{"compound": "La2CoInO6", "space_group": "P2_1/c", "method": "r2SCAN with spin–orbit coupling", "r2SCAN band gap with spin-orbit coupling [eV]": 1.61}
{"compound": "C12H13N5O5", "space_group": "P2_1", "method": "r2SCAN with spin–orbit coupling", "r2SCAN band gap with spin-orbit coupling [eV]": 3.15}
{"compound": "Zn2Si2As3P", "space_group": "C2", "method": "r2SCAN with spin–orbit coupling", "r2SCAN band gap with spin-orbit coupling [eV]": 1.38}
{"compound": "C4H8AsOPS2", "space_group": "P-1", "method": "r2SCAN with spin–orbit coupling", "r2SCAN band gap with spin-orbit coupling [eV]": 3.35}
{"compound": "tantalum nitride", "space_group": "I4_1md", "method": "r2SCAN with spin–orbit coupling", "r2SCAN band gap with spin-orbit coupling [eV]": 0.52, "measured": "TaN (ε, hexagonal B35): band gap = 0 eV (a metal, no gap)"}
{"compound": "C12H14I2N2O8", "space_group": "P-1", "method": "r2SCAN with spin–orbit coupling", "r2SCAN band gap with spin-orbit coupling [eV]": 3.66}
{"compound": "K(HF)2(AsF6)", "space_group": "C2/m", "method": "r2SCAN with spin–orbit coupling", "r2SCAN band gap with spin-orbit coupling [eV]": 6.71}
{"compound": "NaLi2AsBr6", "space_group": "R3", "method": "r2SCAN with spin–orbit coupling", "r2SCAN band gap with spin-orbit coupling [eV]": 3.18}
{"compound": "Ba2Ag2Te3", "space_group": "C2/m", "method": "r2SCAN with spin–orbit coupling", "r2SCAN band gap with spin-orbit coupling [eV]": 1.41}
{"compound": "C3H2O4", "space_group": "P4_12_12", "method": "r2SCAN with spin–orbit coupling", "r2SCAN band gap with spin-orbit coupling [eV]": 4.09}
{"compound": "Ca2MgWO6", "space_group": "C2/m", "method": "r2SCAN with spin–orbit coupling", "r2SCAN band gap with spin-orbit coupling [eV]": 3.58}
{"compound": "CeAl4C4", "space_group": "I4/m", "method": "r2SCAN with spin–orbit coupling", "r2SCAN band gap with spin-orbit coupling [eV]": 0.57}
{"compound": "KSF5", "space_group": "Cc", "method": "r2SCAN with spin–orbit coupling", "r2SCAN band gap with spin-orbit coupling [eV]": 6.03}
{"compound": "C7H5ClN2O3", "space_group": "P21/c", "method": "r2SCAN with spin–orbit coupling", "r2SCAN band gap with spin-orbit coupling [eV]": 2.67}
{"compound": "NiSiSe3", "space_group": "C2/m", "method": "r2SCAN with spin–orbit coupling", "r2SCAN band gap with spin-orbit coupling [eV]": 0.85}
{"compound": "HAsTeO5", "space_group": "P2_1/c", "method": "r2SCAN with spin–orbit coupling", "r2SCAN band gap with spin-orbit coupling [eV]": 3.94}
{"compound": "Ag2Ti2P2S11", "space_group": "Pnma", "method": "r2SCAN with spin–orbit coupling", "r2SCAN band gap with spin-orbit coupling [eV]": 0.80}
{"compound": "SrCa2SbN", "space_group": "P4/mmm", "method": "r2SCAN with spin–orbit coupling", "r2SCAN band gap with spin-orbit coupling [eV]": 0.52}
{"compound": "calcium imide", "space_group": "Pnma", "method": "r2SCAN with spin–orbit coupling", "r2SCAN band gap with spin-orbit coupling [eV]": 1.95}
{"compound": "CaBi2F12", "space_group": "P-1", "method": "r2SCAN with spin–orbit coupling", "r2SCAN band gap with spin-orbit coupling [eV]": 3.58}
{"compound": "C12H11N5O6S", "space_group": "P-1", "method": "r2SCAN with spin–orbit coupling", "r2SCAN band gap with spin-orbit coupling [eV]": 2.29}
{"compound": "RbAtCl4", "space_group": "I4/mcm", "method": "r2SCAN with spin–orbit coupling", "r2SCAN band gap with spin-orbit coupling [eV]": 2.58}
{"compound": "Fr2NaGaCl6", "space_group": "Fm-3m", "method": "r2SCAN with spin–orbit coupling", "r2SCAN band gap with spin-orbit coupling [eV]": 3.37}
{"compound": "sodium tetrafluoroberyllate", "space_group": "P2_1/c", "method": "r2SCAN with spin–orbit coupling", "r2SCAN band gap with spin-orbit coupling [eV]": 7.80}